DFT results

According to MS2, C1 N1 Zr3 (space group R3̄, No. 148) has an average DOS within approximately ±0.4 eV of the Fermi level of 0.586 states/eV per atom.
According to WC, Mo2 Ta1 Ti2 V1 (space group Imm2, No. 44) (1 + 1 superlattice) has an average DOS within approximately ±0.4 eV of the Fermi level of 0.874 states/eV per atom.